DFT results

Q: What does PET-OMAD-S (machine-learned potential) give for platinum incorporated on the gold sublattice (Pt_Au) (site 2 of 3) in Au3Cu [C2/m, no. 12] (1 in 24)?
A: The substitutional energy is -0.06 eV.

Task: estimate the WC result for Pb substituting for Al (4-fold site) in CaPtAl4 [P21/m] (1 in 16) (remark: doubtful: it includes the strain energy of another functional's geometry).
Answer: substitutional energy 1.46 eV

Q: What does hybrid DFT (HSE06) give for zirconium incorporated on the tantalum sublattice (Zr_Ta) in TiTaGe [I4/mmm, no. 139] (1 in 10)?
A: The substitutional energy is 0.36 eV.

Q: What does N12 give for N substituting for C in GeSiCSn [I212121] (1 in 8) (remark: doubtful: it includes the strain energy of another functional's geometry)?
A: The substitutional energy is -0.72 eV.

Q: What does r2SCAN+rVV10 give for Ga substituting for Au in Sr2Pt3AuSi4 [P-4m2] (1 in 4)?
A: The substitutional energy is -0.01 eV.

Task: estimate the r2SCAN+SOC result for Al substituting for Ti in TiS [P-6m2] (1 in 18).
Answer: substitutional energy 2.91 eV

Q: What does PET-OMAD-S+D3(BJ) (machine-learned potential) give for phosphorus incorporated on the sulfur sublattice (P_S) (site 3 of 6) in Sb3AsS6 [P21/m, no. 11] (1 in 24)?
A: The substitutional energy is 1.60 eV.

Task: estimate the SevenNet-0 (machine-learned potential) result for niobium incorporated on the manganese sublattice (Nb_Mn) in Cu3Au-type MnPt3 (1 in 8).
Answer: substitutional energy -1.37 eV

Task: estimate the hybrid DFT (HSE06) result for silver incorporated on the silicon sublattice (Ag_Si) in wadsleyite (Mg2SiO4) [Imma, no. 74] (1 in 8).
Answer: substitutional energy 12.78 eV

Task: estimate the OFR2 result for zinc incorporated on the aluminum sublattice (Zn_Al) in MgLa3Al2 [P4/mmm, no. 123] (1 in 8) (remark: doubtful: it includes the strain energy of another functional's geometry).
Answer: substitutional energy 0.10 eV

Q: What does r2SCAN+SOC give for aluminum incorporated on the germanium sublattice (Al_Ge) in Sc3CoIn3Ge2 [P31m, no. 157] (1 in 6) (remark: doubtful: it includes the strain energy of another functional's geometry)?
A: The substitutional energy is 0.49 eV.

Task: estimate the hybrid DFT (HSE06) result for tungsten incorporated on the molybdenum sublattice (W_Mo) (site 1 of 4) in TaMo3 [P4/mmm, no. 123] (1 in 24).
Answer: substitutional energy 0.25 eV

Q: What does MACE-MPA-0 (machine-learned potential) give for chromium incorporated on the niobium sublattice (Cr_Nb) in Nb2Cu3Si [P63/mmc, no. 194] (1 in 12)?
A: The substitutional energy is 0.77 eV.

Task: estimate the hybrid DFT (HSE06) result for bromine incorporated on the sulfur sublattice (Br_S) (site 3 of 3) in Cd6S5Se [P2/m, no. 10] (1 in 10) (remark: doubtful: it includes the strain energy of another functional's geometry).
Answer: substitutional energy 0.02 eV

Q: What does DFT-LDA give for gallium incorporated on the vanadium sublattice (Ga_V) in tetragonal zircon BiVO4 [I41/amd, no. 141] (1 in 6)?
A: The substitutional energy is 6.71 eV.

Task: estimate the hybrid DFT (HSE06) result for gallium incorporated on the aluminum sublattice (Ga_Al) in NbCo3Al2 [P4/mmm, no. 123] (1 in 8) (remark: doubtful: it includes the strain energy of another functional's geometry).
Answer: substitutional energy 0.68 eV